DFT results

At the r2SCAN meta-GGA level, the (111) surface of RbB6 (Pm-3m) shows a surface formation energy of 1.30 J/m2.
According to r2SCAN+rVV10, AgMgGaSe3 (#20) has a ρ_calc of 4.87 g/cc, a ΔE vs. competing phases of 16 meV per atom and a cohesion energy of 3.51 eV atom⁻¹.
According to r2SCAN+rVV10, ZrPd3In2 (#164) has a net magnetic moment μ of 0.00 Bohr magnetons per atom.
According to r2SCAN+rVV10, P2S7 (#2) has a net magnetic moment μ of 0.00 Bohr magnetons per atom.
According to r2SCAN meta-GGA, CaPdIn (Pnma) has a volume of 22.6 Å^3/atom.
At the r2SCAN meta-GGA level, In3WO7 (Cmcm) shows a net magnetic moment μ of 0.00 Bohr magnetons per atom.
At the HSE06 hybrid DFT level, Sr2CdO3 (#15) shows a calculated minimum direct band gap of 3.15 eV and a calculated band gap with SOC of 3.14 eV.
According to r2SCAN meta-GGA, La28Pd11As (#8) has a ΔE_f of -0.57 eV atom⁻¹.
According to HSE06 hybrid DFT, PdSnSe (#198) has a calculated band gap E_g of 0.00 eV.
According to r2SCAN+rVV10, interstitial Be in Ga4SnSb2Te (I-42m) has a ΔV on adding one Be atom of 17.6 Å³ and a change in total magnetization of the cell upon insertion of one Be atom of 0.00 μB.
According to r2SCAN+rVV10, the (1 0 0) face of Sc3Zn3N (#227) has a surface formation energy of 2.01 J/m2.
According to r2SCAN meta-GGA, the (1 0 1) face of Sr2InRuO6 (#14) has a surface formation energy of 1.55 J/m2.